First-principles data

BHOH* dissociation to BOH* + H* at the (111) surface of molybdenum | optB88-vdW//rev-vdW-DF2 (remark: not checked against measurements) | ΔE of reaction with adsorbates at infinite separation: -0.03 eV
reaction Ru(MeCp)2* + H* → Ru(MeCp)* + MeCpH* on Ru(0001), MeCpH: 1-methylcyclopentadiene | r2SCAN+rVV10//rev-vdW-DF2 (remark: this method puts whole depositions too far uphill) | ΔE of reaction with adsorbates at infinite separation: -1.66 eV
amorphous SiO2 with 4.1 OH per nm², reaction O-H* + O-SiH2(NEt2)* → (O)2SiH2* + HNEt2 (later ligand exchange; following O-H* + SiH2(NEt2)2 → O-SiH2(NEt2)* + HNEt2; the grafted Si is bonded to one O of the surface), 1.45 nm² cell | ωB97M-V//r2SCAN+rVV10 (remark: not checked against measurements; one patch of a glass that a learned potential made) | ΔE_r at the best site identified, products at infinite separation: 0.18 eV
elementary step RhF₆* + AlCl₃* → RhF₅* + AlCl₃F* on Al/Rh-terminated RhAl(110) | r2SCAN+rVV10//rev-vdW-DF2 (remark: this method puts whole depositions too far uphill) | ΔE of reaction with adsorbates at infinite separation: -4.11 eV
the reaction Ti(CH3)Cl3* + SiH3* → Ti(CH3)Cl2* + SiH3Cl* on Si-terminated C54-TiSi2(111) | RPBE//rev-vdW-DF2 (remark: this method puts whole depositions too far uphill; a pose that displaces a surface atom is lower; a pose with a barely broken bond is lower) | ΔE of reaction with adsorbates at infinite separation: 0.62 eV
CH₃NH(ads) → CH₃(ads) + NH(ads) on Rh(111) | optB88-vdW//rev-vdW-DF2 (remark: not checked against measurements) | ΔE of reaction with adsorbates at infinite separation: -0.12 eV
the reaction CH3CHCH* → CH3CCH* + H* on Si-terminated tetragonal MoSi2(112) | optB88-vdW//rev-vdW-DF2 (remark: not checked against measurements) | ΔE of reaction with adsorbates at infinite separation: 0.03 eV
bare W(110), reaction [C3H9O3Si]* + Hf(NMe2)4 → NMe2* + [C3H9O3Si]Hf(NMe2)3* (Hf(NMe2)4 = tetrakis(dimethylamido)hafnium) at a full inhibitor layer of trimethoxy(phenyl)silane (bound by SiPh(OMe)3 → SiC9H13O3* + ½ H2; 1.3 per nm²), 1.48 nm² cell | optB88-vdW//r2SCAN+rVV10 (remark: not checked against measurements) | reaction energy from the separated reactants to the adsorbed products: -1.40 eV
a-Si₃N₄ surface at coverages of 4.3 nm⁻² for NH₂ and 4.3 nm⁻² for NH, etch step (*N)3SiF + H2O(g) → (*N)2SiF(OH) + *NH (H2O breaking the Si-N back bond), at the Si that starts bonded to F at 1.61, N at 1.74, N at 1.74 and N at 1.75 Å, whose 1.74 Å bond breaks, 1.16 nm² cell | rev-vdW-DF2//r2SCAN+rVV10 (remark: not checked against measurements; its edge-sharing tetrahedra may be unusually reactive; one patch of a glass that a learned potential made; one site of one small amorphous model; the surface is metastable, as it has a lower form) | energy of reaction (infinitely separated reactants to product): -0.63 eV
CHCCHCHCHC(ads) → CCHCHCHC(ads) + CH(ads) on Ir(111) | optB88-vdW//rev-vdW-DF2 (remark: not checked against measurements) | ΔE of reaction with adsorbates at infinite separation: -0.55 eV